Simulation summary

formula; symmetry; functional; result
La2HfO5; Cmcm; HSE06 hybrid DFT; calculated band-gap energy 5.04 eV
LiAgPdBr6; P-31c; HSE06 hybrid DFT; calculated band-gap energy 1.20 eV
Ag2CuCoO4; P2/m; r2SCAN+U; "zz component of the Cu electric-field-gradient tensor in its principal axis system 1.71 ×10²¹ V/m²; EFG asymmetry parameter η at the Cu site 0.02; magnitude of the Cu quadrupole coupling constant 9.11 MHz; highest nuclear quadrupole resonance frequency of copper 4.56 MHz; zz component of the Co electric-field-gradient tensor in its principal axis system -1.45 ×10²¹ V/m²; EFG asymmetry parameter η at the Co site 0.33"
KNaAl2Br8; R-3; r2SCAN+rVV10; "electron effective mass in the ab plane 0.35 m₀; me* along c 0.40 m₀"
PuSn2F8; C2/m; r2SCAN+rVV10; "Pu spin moment magnitude (with SOC) 3.43 Bohr magnetons; total spin magnetization with SOC 3.86 μB per formula unit"
Th2ScNi2; P4/mbm; r2SCAN meta-GGA; "ħω_p (intraband, unscreened) 3.53 eV; lowest bare plasma energy over all polarisations 3.10 eV; lowest plasmon energy 13.58 eV; LSPR quality factor −ε′/ε″ (λ = 633 nm) 0.25; total solar absorptance of an opaque surface 36 %; T_lum (film thickness 10 nm) 21 %"
CsBe2VCl8; R-3; r2SCAN+U+rVV10; ΔEf -1.70 eV per atom
C15H10BrClO; P-1; r2SCAN with spin–orbit coupling; "VB spin splitting 0.00 meV; linear-in-k valence-band spin-splitting parameter 0.00 eV Å; conduction-band spin splitting Δc 0.00 meV; spin-splitting parameter α of the conduction band 0.00 eV Å"
MgNiZn11; C2/m; r2SCAN meta-GGA; "imaginary part of the dielectric constant due to interband transitions at 3 eV 15; imaginary part of the dielectric constant due to interband transitions at 5 eV 3.5"
AgMgPO4; P-1; r2SCAN meta-GGA; ΔEf -2.24 eV per atom
VRe2Se4; P1; r2SCAN meta-GGA; ΔEf -0.59 eV per atom
Li3Ce2ScSe6; C2/m; r2SCAN meta-GGA; "mean Bader charge on lithium atoms 0.91 e; mean Bader charge on cerium atoms 1.79 e; mean Bader charge on scandium atoms 1.82 e; mean Bader charge on selenium atoms -1.36 e"